crystal  symmetry  case  expt.  theory  result
Li₂MgIrO₄  P2/m, #10  neutral Mg-site vacancy (VMg), 32-atom cell  -  GGA-PBEsol  density of states N(E) averaged over approximately E_F ± 0.4 eV 0.401 states/eV per atom; DOS spin polarization near E_F -25.20 %; total spin moment per cell 4.886 μB; largest local spin magnetic moment μ_spin 0.669 μB
FeGa  R-3m, #166  -  -  r2SCAN meta-GGA  density of states N(E) averaged over approximately E_F ± 0.4 eV 0.442 states/eV per atom; DOS spin polarization near E_F -58.94 %; largest local spin magnetic moment μ_spin 2.709 μB
YBiO3  R-3  (0001) surface, 9.8 Å film  -  SevenNet-l3i5 (machine-learned potential)  γ_surf 0.79 J m⁻²
CaZn₃F₈  Cm, #8  neutral F-site vacancy (VF) (site 4 of 8), 36-atom cell  -  r2SCAN meta-GGA  calculated largest energy gap near the Fermi level 4.074 eV; calculated energy gap between occupied and unoccupied states 0.000 eV
Sn₂SeTe  Pmc2₁, #26  -  -  revPBE0  calculated bandgap energy 1.60 eV
SrTaNiAs₂  F222, #22  -  -  DFT-LDA  density of states N(E) averaged over approximately E_F ± 0.4 eV 0.718 states/eV per atom
Ga₂SeS  Pmn2₁, #31  -  -  evGW0@PBEsol  calculated bandgap energy 2.34 eV
anti-ThCr2Si2-type La₂BiO₂  -  Nb on the Bi site (NbBi), 1 in 5  -  r2SCAN+SOC  substitution energy 5.19 eV
Fr2NbF6  P-3m1  neutral Fr interstitial, 27-atom cell  -  r2SCAN meta-GGA  density of states N(E) averaged over approximately E_F ± 0.4 eV 0.606 states/eV per atom
Cu₄Zn₃  R-3, #148  Cd on the Zn site (CdZn), 1 in 12  -  PET-OMat-S (machine-learned potential)  substitution energy 0.46 eV
β-GaS  -  Ta on the Ga site (TaGa), 1 in 16  -  MGGAC  total spin moment per cell 2.016 μB; largest local spin magnetic moment μ_spin 1.141 μB
SrSnO₃  Cmcm, #63  Pb on the Sn site (PbSn), 1 in 6  undoped SrSnO3 (orthorhombic perovskite, Pnma): band gap 4.27 eV (indirect)  r2SCAN+rVV10  calculated largest energy gap near the Fermi level 2.492 eV; calculated energy gap between occupied and unoccupied states 2.492 eV